Computed values

Q: What does PBEsol on r²SCAN geometries give for Rh on W's site in amorphous W2N (mean over sites) (remark: not checked against measurements; a learned potential made the glass; only 2 sites gave a value; sites were chosen for an easy hop of the host's atom)?
A: The Q − Q_self for the vacancy hop, with W as the self-diffusing atom (barrier difference less binding) is -0.31 eV.